DFT results

Task: estimate the PBEsol result for FePtNi4 (C2/m).
Answer: net magnetization 0.94 μB per atom

Q: What does HSE12s give for Pu3Pb (P4mm)?
A: The net magnetization is 0.00 μB per atom.

Task: estimate the HSE06 result for CrRuIrGa (R3m) (uniaxially strained by -1% along [1-100]).
Answer: net magnetization 0.00 μB per atom

Task: estimate the PBEsol result for CaRuO4 (I41/a) (remark: not the ground state).
Answer: net magnetization 0.31 μB per atom

Task: estimate the BEEF-vdW result for IrSi4O10 (P4/ncc) (same cell size and shape as CoSi4O10).
Answer: net magnetization 0.20 μB per atom

Q: What does SOGGA give for Co4Pd5 (I4/mmm)?
A: The net magnetization is 0.98 μB per atom.

Q: What does rVV10+SOC give for VCrB4 (Pmma) (same cell size and shape as VWB4)?
A: The net magnetization is 0.25 μB per atom.

Q: What does r²SCAN give for Mo7Co (Im-3m)?
A: The net magnetization is 0.32 μB per atom.